Within r2SCAN meta-GGA, an amorphous SiO₂/HfO₂ stack with an oxide layer whose cations are 50% boron and 50% tantalum (remark: a learned potential made the glass) is found to have a threshold shift of -0.271 V, an added thickness of 2.79 Å and an energy per cation from its crystalline oxide of 0.187 eV.
infinite-layer SrCuO2 (P4/mmm) was studied in r2SCAN meta-GGA, where its density equals 5.78 g/cm³, its energy above competing phases equals 9 meV/atom and its cohesive energy equals 4.77 eV/atom. Experimentally, SrCuO2 (Cmcm) has a density of 5.32 g/cm³ (single crystal, X-ray density).